* ordered ZrS0.2Se1.8 (P3m1): r2SCAN electron band mass 0.52 m0
* Co2Ni3Cu2Al7 (Amm2), (010) biaxial strain, ε = -3%: MS1 calculated VBM–CBM gap 0.00 eV
* Pd2Au3AgIn3 (P-62m), at 2.5 GPa: r2SCAN ΔV/V0 -1.970 %
* SeO2 (Pmc2_1), at 1 GPa: HSE06+D3 calculated VBM–CBM gap 5.23 eV
* Ca4HgPb2 (R-3m): N12 elastic stiffness coefficient c44 16.81 GPa, Poisson's ratio from the Hill-averaged bulk and shear moduli 0.239, polycrystalline longitudinal sound velocity 3.127 km s⁻¹, transverse acoustic velocity vT in polycrystalline form 1.832 km s⁻¹, θD from elastic constants 191.1 K
* Pt7In (Fm-3m): HISS (remark: without LO-TO splitting) highest-frequency Γ mode without LO–TO splitting 208 cm-1
* Sc2AuS (Cmcm): PET-OMat-S (machine-learned potential) modulus of rigidity (Hill average) 34.70 GPa, isotropic Young's modulus in the Voigt–Reuss–Hill (VRH) scheme 92.83 GPa, Poisson's ratio from the Hill-averaged bulk and shear moduli 0.338, polycrystalline longitudinal sound velocity 4.554 km s⁻¹, transverse acoustic velocity vT in polycrystalline form 2.254 km s⁻¹, θD from elastic constants 280.4 K
* KGe6 (Cmcm): r2SCAN cell volume per atom 23.1 Å^3/atom
* ordered Mg0.25Zn0.75Se (P3m1), at the lattice parameters of MgZn3S4: r2SCAN+D4 electron band mass 0.16 m0
* ordered Hf0.75Zr0.25Sb0.5As0.5 (P-3m1), P-3m1 atomic arrangement with 5% mixed pairs: optPBE-vdW calculated VBM–CBM gap 0.00 eV
* CaTiBr5 (C2/c): PBEsol highest spin moment of any atom 0.865 μB
* TaFeP (Pnma): PET-OMat-S (machine-learned potential) cell volume per atom 12.7 Å^3/atom